Relaxed structures from a DFT study of an ordered alloy with Bi on 1 of 8 As sites in GaAs (F-43m); neutral Ga8As7Bi cell of symmetry F-43m, in shear on (111) along [11-2]

They can include metastable forms, forms that only their symmetry keeps from distorting, and reference structures, such as a clean host or a free molecule. Many lattices were held, and may come from another functional.

The crystal with its guest (Ga8As7Bi), relaxed in r2SCAN with the lattice free:
{"group": "R3m", "cell": {"a": 8.141, "c": 19.942}, "sites": [["As", "3a", 0, 0, 0.375], ["As", "9b", 0.0001, 0.5, 0.875], ["As", "9b", 0.1667, 0.3335, 0.7084], ["Bi", "3a", 0, 0, 0.8749], ["Ga", "3a", 0, 0, 0.0062], ["Ga", "3a", 0, 0, 0.4996], ["Ga", "9b", 0.001, 0.5005, 0.0002], ["Ga", "9b", 0.175, 0.35, 0.8313]]}

The crystal with its guest (Ga8As7Bi), relaxed in r2SCAN with its shear strain held at 1.4% and its other strains free:
{"group": "Cm", "cell": {"a": 14.038, "b": 8.156, "c": 8.191, "beta": 125.54}, "sites": [["As", "2a", 0.3749, 0.5, 0.6251], ["As", "2a", 0.3752, 0, 0.6253], ["As", "2a", 0.3752, 0, 0.1253], ["As", "4b", 0.1251, 0.2498, 0.125], ["As", "4b", 0.1252, 0.2499, 0.6255], ["Bi", "2a", 0.3752, 0.5, 0.1254], ["Ga", "2a", 0.006, 0, 0.9932], ["Ga", "2a", 0.006, 0, 0.5186], ["Ga", "2a", 0.4995, 0, 0.5003], ["Ga", "2a", 0.4996, 0, 0.9986], ["Ga", "4b", 0.2437, 0.2376, 0.9936], ["Ga", "4b", 0.2502, 0.2491, 0.5]]}

The crystal with its guest (Ga8As7Bi), relaxed in r2SCAN with its shear strain held at 3.5% and its other strains free:
{"group": "Cm", "cell": {"a": 13.947, "b": 8.179, "c": 8.265, "beta": 125.96}, "sites": [["As", "2a", 0.3744, 0.5, 0.6249], ["As", "2a", 0.3752, 0, 0.6256], ["As", "2a", 0.3757, 0, 0.126], ["As", "4b", 0.1253, 0.2497, 0.1249], ["As", "4b", 0.1253, 0.2498, 0.6261], ["Bi", "2a", 0.376, 0.5, 0.1267], ["Ga", "2a", 0.0055, 0, 0.9921], ["Ga", "2a", 0.0057, 0, 0.5188], ["Ga", "2a", 0.4995, 0, 0.5004], ["Ga", "2a", 0.4997, 0, 0.9983], ["Ga", "4b", 0.2439, 0.2376, 0.9934], ["Ga", "4b", 0.2496, 0.2487, 0.4992]]}

The crystal with its guest (Ga8As7Bi), relaxed in r2SCAN with its shear strain held at 7% and its other strains free:
{"group": "Cm", "cell": {"a": 13.817, "b": 8.216, "c": 8.393, "beta": 126.82}, "sites": [["As", "2a", 0.3737, 0.5, 0.6243], ["As", "2a", 0.3756, 0, 0.6261], ["As", "2a", 0.3766, 0, 0.1271], ["As", "4b", 0.1256, 0.2494, 0.1248], ["As", "4b", 0.1257, 0.2496, 0.627], ["Bi", "2a", 0.3772, 0.5, 0.1283], ["Ga", "2a", 0.0047, 0, 0.9906], ["Ga", "2a", 0.0051, 0, 0.5187], ["Ga", "2a", 0.4994, 0, 0.5007], ["Ga", "2a", 0.4996, 0, 0.998], ["Ga", "4b", 0.244, 0.2376, 0.9932], ["Ga", "4b", 0.2487, 0.2481, 0.4981]]}

The crystal with its guest (Ga8As7Bi), relaxed in r2SCAN with its shear strain held at 10.5% and its other strains free:
{"group": "Cm", "cell": {"a": 13.7, "b": 8.254, "c": 8.522, "beta": 127.74}, "sites": [["As", "2a", 0.373, 0.5, 0.6236], ["As", "2a", 0.376, 0, 0.6264], ["As", "2a", 0.3775, 0, 0.1278], ["As", "4b", 0.1258, 0.2492, 0.1248], ["As", "4b", 0.1263, 0.2495, 0.6279], ["Bi", "2a", 0.3785, 0.5, 0.13], ["Ga", "2a", 0.0037, 0, 0.9888], ["Ga", "2a", 0.0045, 0, 0.519], ["Ga", "2a", 0.4994, 0, 0.9975], ["Ga", "2a", 0.4995, 0, 0.5005], ["Ga", "4b", 0.2439, 0.2376, 0.9934], ["Ga", "4b", 0.2479, 0.2476, 0.4971]]}

The crystal with its guest (Ga8As7Bi), relaxed in r2SCAN with its shear strain held at 14% and its other strains free:
{"group": "Cm", "cell": {"a": 13.601, "b": 8.293, "c": 8.653, "beta": 128.77}, "sites": [["As", "2a", 0.3721, 0.5, 0.6223], ["As", "2a", 0.3766, 0, 0.6271], ["As", "2a", 0.3785, 0, 0.1291], ["As", "4b", 0.1261, 0.2489, 0.1247], ["As", "4b", 0.1269, 0.2493, 0.6289], ["Bi", "2a", 0.3799, 0.5, 0.1311], ["Ga", "2a", 0.0026, 0, 0.9867], ["Ga", "2a", 0.0038, 0, 0.5189], ["Ga", "2a", 0.4993, 0, 0.9974], ["Ga", "2a", 0.4995, 0, 0.501], ["Ga", "4b", 0.2439, 0.2376, 0.9934], ["Ga", "4b", 0.2469, 0.2469, 0.4962]]}

The crystal with its guest (Ga8As7Bi), relaxed in r2SCAN with its shear strain held at 17.5% and its other strains free:
{"group": "Cm", "cell": {"a": 13.513, "b": 8.332, "c": 8.783, "beta": 129.83}, "sites": [["As", "2a", 0.371, 0.5, 0.6213], ["As", "2a", 0.3774, 0, 0.6276], ["As", "2a", 0.3797, 0, 0.1301], ["As", "4b", 0.1267, 0.2487, 0.1249], ["As", "4b", 0.1273, 0.249, 0.6296], ["Bi", "2a", 0.3813, 0.5, 0.1326], ["Ga", "2a", 0.0017, 0, 0.9851], ["Ga", "2a", 0.0028, 0, 0.5188], ["Ga", "2a", 0.4993, 0, 0.9972], ["Ga", "2a", 0.4995, 0, 0.501], ["Ga", "4b", 0.2438, 0.2375, 0.9933], ["Ga", "4b", 0.2459, 0.2461, 0.4953]]}

The crystal with its guest (Ga8As7Bi), relaxed in r2SCAN with its shear strain held at 21% and its other strains free:
{"group": "Cm", "cell": {"a": 13.437, "b": 8.369, "c": 8.915, "beta": 130.94}, "sites": [["As", "2a", 0.3695, 0.5, 0.6201], ["As", "2a", 0.378, 0, 0.6283], ["As", "2a", 0.3812, 0, 0.1315], ["As", "4b", 0.1275, 0.2486, 0.1253], ["As", "4b", 0.1277, 0.2487, 0.6303], ["Bi", "2a", 0.3832, 0.5, 0.1341], ["Ga", "2a", 0.0012, 0, 0.9834], ["Ga", "2a", 0.0014, 0, 0.5189], ["Ga", "2a", 0.4992, 0, 0.9967], ["Ga", "2a", 0.4992, 0, 0.5012], ["Ga", "4b", 0.2438, 0.2373, 0.9931], ["Ga", "4b", 0.2445, 0.2452, 0.4942]]}

The crystal with its guest (Ga8As7Bi), relaxed in r2SCAN with its shear strain held at 24.5% and its other strains free:
{"group": "Cm", "cell": {"a": 13.37, "b": 8.399, "c": 9.045, "beta": 132.07}, "sites": [["As", "2a", 0.368, 0.5, 0.6186], ["As", "2a", 0.3783, 0, 0.6286], ["As", "2a", 0.3827, 0, 0.1329], ["As", "4b", 0.1282, 0.2487, 0.6312], ["As", "4b", 0.1286, 0.2487, 0.126], ["Bi", "2a", 0.3864, 0.5, 0.1369], ["Ga", "2a", 0.0003, 0, 0.5194], ["Ga", "2a", 0.0009, 0, 0.9814], ["Ga", "2a", 0.4983, 0, 0.5008], ["Ga", "2a", 0.4985, 0, 0.9955], ["Ga", "4b", 0.2426, 0.2445, 0.4925], ["Ga", "4b", 0.2439, 0.2375, 0.9932]]}

The crystal with its guest (Ga8As7Bi), relaxed in r2SCAN with its shear strain held at 31.5% and its other strains free:
{"group": "Cm", "cell": {"a": 13.262, "b": 8.447, "c": 9.301, "beta": 134.43}, "sites": [["As", "2a", 0.3623, 0.5, 0.6124], ["As", "2a", 0.3806, 0, 0.6307], ["As", "2a", 0.3869, 0, 0.137], ["As", "4b", 0.1303, 0.2484, 0.6342], ["As", "4b", 0.1303, 0.2484, 0.1264], ["Bi", "2a", 0.3954, 0.5, 0.1455], ["Ga", "2a", 0.4972, 0, 0.5011], ["Ga", "2a", 0.4973, 0, 0.9936], ["Ga", "2a", 0.4979, 0.5, 0.9731], ["Ga", "2a", 0.498, 0.5, 0.5227], ["Ga", "4b", 0.2377, 0.2416, 0.4877], ["Ga", "4b", 0.244, 0.2378, 0.9938]]}

The crystal with its guest (Ga8As7Bi), relaxed in r2SCAN with its shear strain held at 35% and its other strains free:
{"group": "Cm", "cell": {"a": 13.209, "b": 8.45, "c": 9.261, "beta": 134.4}, "sites": [["As", "2a", 0.2498, 0.5, 0.8923], ["As", "2a", 0.2499, 0, 0.8674], ["As", "2a", 0.2499, 0.5, 0.3597], ["As", "4b", 0.0051, 0.2521, 0.3735], ["As", "4b", 0.4949, 0.2521, 0.8634], ["Bi", "2a", 0.2497, 0, 0.3474], ["Ga", "2a", 0.0046, 0, 0.508], ["Ga", "2a", 0.0284, 0.5, 0.5323], ["Ga", "2a", 0.4716, 0.5, 0.9758], ["Ga", "2a", 0.4954, 0, 0.9989], ["Ga", "4b", 0.2501, 0.2392, 0.0164], ["Ga", "4b", 0.2502, 0.2619, 0.5059]]}

The crystal with its guest (Ga8As7Bi), relaxed in r2SCAN with its shear strain held at 38.5% and its other strains free:
{"group": "Cm", "cell": {"a": 13.145, "b": 8.434, "c": 9.06, "beta": 133.22}, "sites": [["As", "2a", 0.2496, 0.5, 0.899], ["As", "2a", 0.2496, 0.5, 0.3543], ["As", "2a", 0.2496, 0, 0.8651], ["As", "4b", 0.0073, 0.2528, 0.3744], ["As", "4b", 0.4927, 0.2529, 0.8597], ["Bi", "2a", 0.2495, 0, 0.3372], ["Ga", "2a", 0.0057, 0, 0.5099], ["Ga", "2a", 0.0333, 0.5, 0.54], ["Ga", "2a", 0.467, 0.5, 0.9738], ["Ga", "2a", 0.4938, 0, 0.9979], ["Ga", "4b", 0.2502, 0.2359, 0.0221], ["Ga", "4b", 0.2507, 0.2617, 0.5051]]}

The crystal with its guest (Ga8As7Bi), relaxed in r2SCAN with its shear strain held at 28% and its other strains free:
{"group": "Cm", "cell": {"a": 13.314, "b": 8.425, "c": 9.174, "beta": 133.25}, "sites": [["As", "2a", 0.3654, 0.5, 0.6158], ["As", "2a", 0.3792, 0, 0.6294], ["As", "2a", 0.385, 0, 0.135], ["As", "4b", 0.1292, 0.2485, 0.1259], ["As", "4b", 0.1293, 0.2485, 0.6328], ["Bi", "2a", 0.3903, 0.5, 0.1408], ["Ga", "2a", 0.4979, 0, 0.5011], ["Ga", "2a", 0.4979, 0, 0.9945], ["Ga", "2a", 0.499, 0.5, 0.9774], ["Ga", "2a", 0.4993, 0.5, 0.5209], ["Ga", "4b", 0.2403, 0.2433, 0.4902], ["Ga", "4b", 0.2441, 0.2376, 0.9937]]}

The crystal with its guest (Ga8As7Bi), relaxed in PBEsol with the lattice free:
{"group": "F-43m", "cell": {"a": 11.495}, "sites": [["As", "4c", 0.25, 0.25, 0.25], ["As", "24f", 0, 0, 0.2501], ["Bi", "4d", 0.25, 0.25, 0.75], ["Ga", "16e", 0.1186, 0.1186, 0.8814], ["Ga", "16e", 0.1254, 0.1254, 0.3746]]}

The crystal with its guest (Ga8As7Bi), relaxed in PBEsol with its shear strain held at 1.4% and its other strains free:
{"group": "Cm", "cell": {"a": 14.015, "b": 8.143, "c": 8.177, "beta": 125.54}, "sites": [["As", "2a", 0.3747, 0.5, 0.6249], ["As", "2a", 0.3751, 0, 0.6252], ["As", "2a", 0.3754, 0, 0.1255], ["As", "4b", 0.1251, 0.25, 0.1251], ["As", "4b", 0.1252, 0.25, 0.6254], ["Bi", "2a", 0.3754, 0.5, 0.1256], ["Ga", "2a", 0.006, 0, 0.993], ["Ga", "2a", 0.0062, 0, 0.5192], ["Ga", "2a", 0.4995, 0, 0.5004], ["Ga", "2a", 0.4995, 0, 0.9985], ["Ga", "4b", 0.2437, 0.2373, 0.9935], ["Ga", "4b", 0.2501, 0.249, 0.5]]}

The crystal with its guest (Ga8As7Bi), relaxed in PBEsol with its shear strain held at 3.5% and its other strains free:
{"group": "Cm", "cell": {"a": 13.925, "b": 8.166, "c": 8.251, "beta": 125.98}, "sites": [["As", "2a", 0.3743, 0.5, 0.6247], ["As", "2a", 0.3752, 0, 0.6255], ["As", "2a", 0.3759, 0, 0.126], ["As", "4b", 0.1253, 0.2498, 0.125], ["As", "4b", 0.1254, 0.25, 0.6261], ["Bi", "2a", 0.3762, 0.5, 0.1271], ["Ga", "2a", 0.0056, 0, 0.9919], ["Ga", "2a", 0.006, 0, 0.5195], ["Ga", "2a", 0.4994, 0, 0.5002], ["Ga", "2a", 0.4995, 0, 0.9981], ["Ga", "4b", 0.2438, 0.2374, 0.9934], ["Ga", "4b", 0.2495, 0.2487, 0.4991]]}

The crystal with its guest (Ga8As7Bi), relaxed in PBEsol with its shear strain held at 7% and its other strains free:
{"group": "Cm", "cell": {"a": 13.793, "b": 8.203, "c": 8.378, "beta": 126.82}, "sites": [["As", "2a", 0.3734, 0.5, 0.6238], ["As", "2a", 0.3757, 0, 0.626], ["As", "2a", 0.3767, 0, 0.127], ["As", "4b", 0.1255, 0.2496, 0.1248], ["As", "4b", 0.126, 0.25, 0.6272], ["Bi", "2a", 0.3778, 0.5, 0.1292], ["Ga", "2a", 0.0046, 0, 0.9899], ["Ga", "2a", 0.0056, 0, 0.52], ["Ga", "2a", 0.4993, 0, 0.5001], ["Ga", "2a", 0.4993, 0, 0.9977], ["Ga", "4b", 0.2439, 0.2377, 0.9934], ["Ga", "4b", 0.2486, 0.248, 0.4978]]}

The crystal with its guest (Ga8As7Bi), relaxed in PBEsol with its shear strain held at 10.5% and its other strains free:
{"group": "Cm", "cell": {"a": 13.677, "b": 8.243, "c": 8.507, "beta": 127.76}, "sites": [["As", "2a", 0.3723, 0.5, 0.6227], ["As", "2a", 0.3762, 0, 0.6266], ["As", "2a", 0.3777, 0, 0.1282], ["As", "4b", 0.1257, 0.2493, 0.1247], ["As", "4b", 0.1265, 0.2498, 0.6283], ["Bi", "2a", 0.3792, 0.5, 0.1308], ["Ga", "2a", 0.0035, 0, 0.9877], ["Ga", "2a", 0.005, 0, 0.5203], ["Ga", "2a", 0.4992, 0, 0.9974], ["Ga", "2a", 0.4994, 0, 0.5004], ["Ga", "4b", 0.2439, 0.2377, 0.9934], ["Ga", "4b", 0.2475, 0.2473, 0.4966]]}

The crystal with its guest (Ga8As7Bi), relaxed in PBEsol with its shear strain held at 14% and its other strains free:
{"group": "Cm", "cell": {"a": 13.575, "b": 8.282, "c": 8.636, "beta": 128.78}, "sites": [["As", "2a", 0.371, 0.5, 0.6216], ["As", "2a", 0.3767, 0, 0.6271], ["As", "2a", 0.3788, 0, 0.1293], ["As", "4b", 0.1263, 0.2492, 0.1247], ["As", "4b", 0.127, 0.2496, 0.6291], ["Bi", "2a", 0.3813, 0.5, 0.1329], ["Ga", "2a", 0.0029, 0, 0.9859], ["Ga", "2a", 0.0041, 0, 0.5208], ["Ga", "2a", 0.499, 0, 0.997], ["Ga", "2a", 0.4991, 0, 0.5004], ["Ga", "4b", 0.2441, 0.2379, 0.9934], ["Ga", "4b", 0.2463, 0.2464, 0.4954]]}

The crystal with its guest (Ga8As7Bi), relaxed in PBEsol with its shear strain held at 17.5% and its other strains free:
{"group": "Cm", "cell": {"a": 13.483, "b": 8.318, "c": 8.764, "beta": 129.84}, "sites": [["As", "2a", 0.3694, 0.5, 0.6202], ["As", "2a", 0.3773, 0, 0.6278], ["As", "2a", 0.3801, 0, 0.1306], ["As", "4b", 0.1271, 0.2491, 0.125], ["As", "4b", 0.1273, 0.2493, 0.6299], ["Bi", "2a", 0.3837, 0.5, 0.1351], ["Ga", "2a", 0.0024, 0, 0.984], ["Ga", "2a", 0.0029, 0, 0.5211], ["Ga", "2a", 0.4987, 0, 0.5004], ["Ga", "2a", 0.4988, 0, 0.9965], ["Ga", "4b", 0.2442, 0.238, 0.9932], ["Ga", "4b", 0.2448, 0.2454, 0.4941]]}

The crystal with its guest (Ga8As7Bi), relaxed in PBEsol with its shear strain held at 21% and its other strains free:
{"group": "Cm", "cell": {"a": 13.4, "b": 8.35, "c": 8.891, "beta": 130.95}, "sites": [["As", "2a", 0.3672, 0.5, 0.6178], ["As", "2a", 0.3779, 0, 0.6283], ["As", "2a", 0.3817, 0, 0.1322], ["As", "4b", 0.1279, 0.2492, 0.6311], ["As", "4b", 0.1279, 0.2491, 0.1254], ["Bi", "2a", 0.3872, 0.5, 0.1381], ["Ga", "2a", 0.0017, 0, 0.5218], ["Ga", "2a", 0.0018, 0, 0.981], ["Ga", "2a", 0.4982, 0, 0.5003], ["Ga", "2a", 0.4983, 0, 0.9956], ["Ga", "4b", 0.2427, 0.2443, 0.4924], ["Ga", "4b", 0.2444, 0.2383, 0.9936]]}

The crystal with its guest (Ga8As7Bi), relaxed in PBEsol with its shear strain held at 28% and its other strains free:
{"group": "Cm", "cell": {"a": 13.262, "b": 8.383, "c": 9.141, "beta": 133.27}, "sites": [["As", "2a", 0.3555, 0.5, 0.6057], ["As", "2a", 0.3797, 0, 0.6299], ["As", "2a", 0.3871, 0, 0.1374], ["As", "4b", 0.1294, 0.2485, 0.1237], ["As", "4b", 0.13, 0.2488, 0.6358], ["Bi", "2a", 0.4045, 0.5, 0.1553], ["Ga", "2a", 0.4966, 0, 0.9927], ["Ga", "2a", 0.4968, 0, 0.5005], ["Ga", "2a", 0.498, 0.5, 0.9676], ["Ga", "2a", 0.4993, 0.5, 0.5298], ["Ga", "4b", 0.2342, 0.2387, 0.4839], ["Ga", "4b", 0.2476, 0.2409, 0.9972]]}

The crystal with its guest (Ga8As7Bi), relaxed in PBEsol with its shear strain held at 24.5% and its other strains free:
{"group": "Cm", "cell": {"a": 13.327, "b": 8.371, "c": 9.016, "beta": 132.11}, "sites": [["As", "2a", 0.3624, 0.5, 0.6128], ["As", "2a", 0.3782, 0, 0.6284], ["As", "2a", 0.3841, 0, 0.1344], ["As", "4b", 0.1285, 0.249, 0.1245], ["As", "4b", 0.129, 0.2492, 0.6333], ["Bi", "2a", 0.3947, 0.5, 0.1457], ["Ga", "2a", 0.0002, 0, 0.9751], ["Ga", "2a", 0.001, 0, 0.5259], ["Ga", "2a", 0.4973, 0, 0.5002], ["Ga", "2a", 0.4973, 0, 0.9939], ["Ga", "4b", 0.2389, 0.2421, 0.4886], ["Ga", "4b", 0.2459, 0.2396, 0.9953]]}

The crystal with its guest (Ga8As7Bi), relaxed in RPBE with the lattice free:
{"group": "F-43m", "cell": {"a": 11.798}, "sites": [["As", "4b", 0, 0, 0.5], ["As", "24g", 0.0003, 0.25, 0.75], ["Bi", "4a", 0, 0, 0], ["Ga", "16e", 0.1245, 0.1245, 0.3755], ["Ga", "16e", 0.1312, 0.1312, 0.8688]]}

The crystal with its guest (Ga8As7Bi), relaxed in RPBE with its shear strain held at 1.4% and its other strains free:
{"group": "Cm", "cell": {"a": 14.387, "b": 8.358, "c": 8.394, "beta": 125.53}, "sites": [["As", "2a", 0.375, 0.5, 0.6252], ["As", "2a", 0.3751, 0, 0.1251], ["As", "2a", 0.3752, 0, 0.6253], ["As", "4b", 0.1251, 0.2496, 0.1247], ["As", "4b", 0.1251, 0.2497, 0.6257], ["Bi", "2a", 0.3753, 0.5, 0.1256], ["Ga", "2a", 0.0058, 0, 0.9931], ["Ga", "2a", 0.0059, 0, 0.5185], ["Ga", "2a", 0.4995, 0, 0.5005], ["Ga", "2a", 0.4996, 0, 0.9985], ["Ga", "4b", 0.2438, 0.2376, 0.9937], ["Ga", "4b", 0.2502, 0.2489, 0.5]]}

The crystal with its guest (Ga8As7Bi), relaxed in RPBE with its shear strain held at 3.5% and its other strains free:
{"group": "Cm", "cell": {"a": 14.3, "b": 8.376, "c": 8.473, "beta": 125.97}, "sites": [["As", "2a", 0.3747, 0.5, 0.625], ["As", "2a", 0.3754, 0, 0.6257], ["As", "2a", 0.3755, 0, 0.1256], ["As", "4b", 0.1253, 0.2494, 0.1248], ["As", "4b", 0.1254, 0.2496, 0.6262], ["Bi", "2a", 0.376, 0.5, 0.1266], ["Ga", "2a", 0.0053, 0, 0.9921], ["Ga", "2a", 0.0056, 0, 0.5185], ["Ga", "2a", 0.4995, 0, 0.5004], ["Ga", "2a", 0.4997, 0, 0.9984], ["Ga", "4b", 0.2438, 0.2376, 0.9934], ["Ga", "4b", 0.2497, 0.2485, 0.4994]]}

The crystal with its guest (Ga8As7Bi), relaxed in RPBE with its shear strain held at 7% and its other strains free:
{"group": "Cm", "cell": {"a": 14.162, "b": 8.412, "c": 8.604, "beta": 126.79}, "sites": [["As", "2a", 0.3741, 0.5, 0.6246], ["As", "2a", 0.3757, 0, 0.6262], ["As", "2a", 0.3762, 0, 0.1264], ["As", "4b", 0.1256, 0.2493, 0.1248], ["As", "4b", 0.1257, 0.2495, 0.6269], ["Bi", "2a", 0.3772, 0.5, 0.1284], ["Ga", "2a", 0.0046, 0, 0.9906], ["Ga", "2a", 0.005, 0, 0.5187], ["Ga", "2a", 0.4993, 0, 0.5002], ["Ga", "2a", 0.4997, 0, 0.9981], ["Ga", "4b", 0.2439, 0.2377, 0.9932], ["Ga", "4b", 0.2489, 0.248, 0.4985]]}

The crystal with its guest (Ga8As7Bi), relaxed in RPBE with its shear strain held at 10.5% and its other strains free:
{"group": "Cm", "cell": {"a": 14.045, "b": 8.451, "c": 8.738, "beta": 127.72}, "sites": [["As", "2a", 0.3734, 0.5, 0.624], ["As", "2a", 0.3761, 0, 0.6265], ["As", "2a", 0.3769, 0, 0.1272], ["As", "4b", 0.1259, 0.2492, 0.1248], ["As", "4b", 0.1261, 0.2495, 0.6278], ["Bi", "2a", 0.3787, 0.5, 0.1299], ["Ga", "2a", 0.004, 0, 0.9891], ["Ga", "2a", 0.0045, 0, 0.519], ["Ga", "2a", 0.4991, 0, 0.5001], ["Ga", "2a", 0.4994, 0, 0.9977], ["Ga", "4b", 0.2439, 0.2379, 0.9932], ["Ga", "4b", 0.2481, 0.2475, 0.4975]]}

The crystal with its guest (Ga8As7Bi), relaxed in RPBE with its shear strain held at 14% and its other strains free:
{"group": "Cm", "cell": {"a": 13.947, "b": 8.488, "c": 8.875, "beta": 128.72}, "sites": [["As", "2a", 0.3725, 0.5, 0.6231], ["As", "2a", 0.3766, 0, 0.627], ["As", "2a", 0.3777, 0, 0.128], ["As", "4b", 0.1262, 0.2492, 0.1248], ["As", "4b", 0.1266, 0.2494, 0.6287], ["Bi", "2a", 0.3803, 0.5, 0.1315], ["Ga", "2a", 0.0032, 0, 0.9872], ["Ga", "2a", 0.0039, 0, 0.5192], ["Ga", "2a", 0.4991, 0, 0.5002], ["Ga", "2a", 0.4991, 0, 0.9973], ["Ga", "4b", 0.2438, 0.238, 0.9932], ["Ga", "4b", 0.2471, 0.2469, 0.4966]]}

The crystal with its guest (Ga8As7Bi), relaxed in RPBE with its shear strain held at 17.5% and its other strains free:
{"group": "Cm", "cell": {"a": 13.861, "b": 8.523, "c": 9.012, "beta": 129.78}, "sites": [["As", "2a", 0.3714, 0.5, 0.622], ["As", "2a", 0.377, 0, 0.6274], ["As", "2a", 0.3788, 0, 0.1291], ["As", "4b", 0.1268, 0.2491, 0.1248], ["As", "4b", 0.1271, 0.2493, 0.6295], ["Bi", "2a", 0.3823, 0.5, 0.1335], ["Ga", "2a", 0.0024, 0, 0.9853], ["Ga", "2a", 0.0032, 0, 0.5198], ["Ga", "2a", 0.4988, 0, 0.5004], ["Ga", "2a", 0.4988, 0, 0.9968], ["Ga", "4b", 0.2439, 0.2381, 0.9932], ["Ga", "4b", 0.2458, 0.2462, 0.4954]]}

The crystal with its guest (Ga8As7Bi), relaxed in RPBE with its shear strain held at 21% and its other strains free:
{"group": "Cm", "cell": {"a": 13.787, "b": 8.559, "c": 9.148, "beta": 130.89}, "sites": [["As", "2a", 0.3698, 0.5, 0.6205], ["As", "2a", 0.3775, 0, 0.6279], ["As", "2a", 0.3801, 0, 0.1303], ["As", "4b", 0.1275, 0.249, 0.125], ["As", "4b", 0.1276, 0.2491, 0.6302], ["Bi", "2a", 0.3848, 0.5, 0.136], ["Ga", "2a", 0.0017, 0, 0.9833], ["Ga", "2a", 0.0021, 0, 0.5204], ["Ga", "2a", 0.4984, 0, 0.5004], ["Ga", "2a", 0.4986, 0, 0.9964], ["Ga", "4b", 0.2441, 0.2382, 0.9932], ["Ga", "4b", 0.2443, 0.2452, 0.4939]]}

The crystal with its guest (Ga8As7Bi), relaxed in RPBE with its shear strain held at 24.5% and its other strains free:
{"group": "Cm", "cell": {"a": 13.722, "b": 8.591, "c": 9.283, "beta": 132.04}, "sites": [["As", "2a", 0.3676, 0.5, 0.6181], ["As", "2a", 0.3782, 0, 0.6286], ["As", "2a", 0.3817, 0, 0.1318], ["As", "4b", 0.1281, 0.2489, 0.6312], ["As", "4b", 0.1283, 0.2488, 0.1254], ["Bi", "2a", 0.388, 0.5, 0.1387], ["Ga", "2a", 0.0008, 0, 0.9803], ["Ga", "2a", 0.0008, 0, 0.5211], ["Ga", "2a", 0.4981, 0, 0.5006], ["Ga", "2a", 0.4985, 0, 0.996], ["Ga", "4b", 0.2424, 0.244, 0.4923], ["Ga", "4b", 0.2444, 0.2383, 0.9935]]}

The crystal with its guest (Ga8As7Bi), relaxed in RPBE with its shear strain held at 31.5% and its other strains free:
{"group": "Cm", "cell": {"a": 13.621, "b": 8.617, "c": 9.55, "beta": 134.39}, "sites": [["As", "2a", 0.3597, 0.5, 0.6099], ["As", "2a", 0.3806, 0, 0.6307], ["As", "2a", 0.3862, 0, 0.1362], ["As", "4b", 0.1301, 0.2485, 0.6349], ["As", "4b", 0.1303, 0.2486, 0.1256], ["Bi", "2a", 0.4013, 0.5, 0.1514], ["Ga", "2a", 0.4963, 0, 0.5], ["Ga", "2a", 0.4964, 0, 0.9925], ["Ga", "2a", 0.4983, 0.5, 0.5264], ["Ga", "2a", 0.4986, 0.5, 0.9703], ["Ga", "4b", 0.2357, 0.2399, 0.4858], ["Ga", "4b", 0.2453, 0.2396, 0.995]]}

The crystal with its guest (Ga8As7Bi), relaxed in RPBE with its shear strain held at 28% and its other strains free:
{"group": "Cm", "cell": {"a": 13.667, "b": 8.609, "c": 9.417, "beta": 133.2}, "sites": [["As", "2a", 0.3644, 0.5, 0.6146], ["As", "2a", 0.3792, 0, 0.6294], ["As", "2a", 0.3836, 0, 0.1338], ["As", "4b", 0.129, 0.2489, 0.6329], ["As", "4b", 0.1291, 0.2487, 0.1255], ["Bi", "2a", 0.3936, 0.5, 0.144], ["Ga", "2a", 0.4972, 0, 0.5002], ["Ga", "2a", 0.4976, 0, 0.9946], ["Ga", "2a", 0.4997, 0.5, 0.9758], ["Ga", "2a", 0.4998, 0.5, 0.5232], ["Ga", "4b", 0.2396, 0.2423, 0.4896], ["Ga", "4b", 0.2447, 0.239, 0.9942]]}
